Computed values

At the r2SCAN level, a Si vacancy with added H near the interface of SiO2 on 4H-SiC(11-20) (Δz = 2.3 Å into 4H-SiC from interface 1) (remark: one site in one model; not checked against measurements) shows a binding energy (positive if bound) relative to a free H atom (charge -2 before and after) of 4.23 eV, a binding energy (positive if bound) relative to a free H atom (charge -3 before and after) of 4.27 eV and a binding energy (positive if bound) relative to a free H atom (Fermi level at the CBM of 4H-SiC) of 4.23 eV.